Simulation summary

We ran DFT-PBEsol on BaPt2In2 (I4/mmm) and found that its ρ(300 K) is 18.2 μΩ cm.

We ran DFT-PBEsol on La2PdCuGe2 (P-6m2) (on the lattice of La2NiCuGe2) and found that its ρ(300 K) is 47.9 μΩ cm.

We ran DFT-PBEsol on intermetallic WAg5 (R32) and found that its ρ(300 K) is 78.0 μΩ cm.

When intermetallic RhRu2Al3 (P4/mmm) is calculated with DFT-PBEsol, the ρ(300 K) is 8.9 μΩ cm.

We ran DFT (r2SCAN) on Sc4Al2CN (P-3m1) and found that its ρ(300 K) is 85.8 μΩ cm.

When intermetallic PtRh2 (Cmcm) is calculated with DFT-PBEsol, the ρ(300 K) is 13.8 μΩ cm.

We ran DFT-PBEsol on Sc2Al3Ge (scandium aluminum germanide) (R-3m) and found that its ρ(300 K) is 18.0 μΩ cm.

We ran DFT-PBEsol on Ti4InSnC2 (P-6m2) and found that its ρ(300 K) is 16.5 μΩ cm.

We ran DFT (r2SCAN) on HfTiInN (hafnium titanium indium nitride) (P-3m1) and found that its ρ(300 K) is 35.6 μΩ cm.

When ZnNiP (zinc nickel phosphide) (I4/mmm) is calculated with DFT (r2SCAN), the ρ(300 K) is 11.9 μΩ cm.

When HfZrTi2Si2 (Cm) is calculated with DFT (r2SCAN), the ρ(300 K) is 27.5 μΩ cm.

When Sr2Au (I4/mmm) is calculated with DFT-PBEsol, the ρ(300 K) is 17.6 μΩ cm.

We ran DFT (r2SCAN) on ZrTaMo2 (Fm-3m) and found that its ρ(300 K) is 13.2 μΩ cm.

When TaVCN (Imm2) is calculated with DFT-PBEsol, the ρ(300 K) is 40.6 μΩ cm.

We ran DFT-PBEsol on intermetallic BaMgAu (P4/nmm) and found that its ρ(300 K) is 33.1 μΩ cm.

When intermetallic NbMo2Al (Ama2) is calculated with DFT-PBEsol, the ρ(300 K) is 84.7 μΩ cm.

We ran DFT (r2SCAN) on intermetallic Mg5Li (P-62m) and found that its ρ(300 K) is 6.2 μΩ cm.

When intermetallic ScAuGaAl4 (P4/mmm) is calculated with DFT (r2SCAN), the ρ(300 K) is 24.0 μΩ cm.

We ran DFT-PBEsol on MgZr3N (magnesium zirconium nitride) (Pm-3m) and found that its ρ(300 K) is 28.1 μΩ cm.

When BaAgAl2Si (Imm2) is calculated with DFT-PBEsol, the ρ(300 K) is 21.8 μΩ cm.

When intermetallic HfNb2Pt (P4_2/mmc) (using the TiNb2Pt cell parameters) is calculated with DFT-PBEsol, the ρ(300 K) is 32.9 μΩ cm.

When HfNb2N (hafnium niobium nitride) (P4/nmm) is calculated with DFT-PBEsol, the ρ(300 K) is 33.4 μΩ cm.

When TaNb2Al (P4/mmm) is calculated with DFT (r2SCAN), the ρ(300 K) is 29.5 μΩ cm.

When intermetallic V3Pd2 (I4/mmm) is calculated with DFT-PBEsol, the ρ(300 K) is 21.5 μΩ cm.

We ran DFT-PBEsol on intermetallic NbIr (Cmcm) and found that its ρ(300 K) is 29.1 μΩ cm.

When intermetallic TaPd2 (Immm) is calculated with DFT (r2SCAN), the ρ(300 K) is 15.6 μΩ cm.

When intermetallic CuAg3In2 (P2/m) is calculated with DFT (r2SCAN), the ρ(300 K) is 8.1 μΩ cm.

We ran DFT-PBEsol on intermetallic Ta2MoLi (P4/mmm) and found that its ρ(300 K) is 21.9 μΩ cm.

We ran DFT (r2SCAN) on intermetallic Ca2AgAu (Amm2) and found that its ρ(300 K) is 14.4 μΩ cm.

We ran DFT (r2SCAN) on intermetallic Zr6PtAg (Pm-3) and found that its ρ(300 K) is 84.0 μΩ cm.

When Ti2Hf2CN3 (Imm2) is calculated with DFT-PBEsol, the ρ(300 K) is 18.4 μΩ cm.

When Sc2ZrAlC (scandium zirconium aluminum carbide) (P4/mmm) is calculated with DFT (r2SCAN), the ρ(300 K) is 24.8 μΩ cm.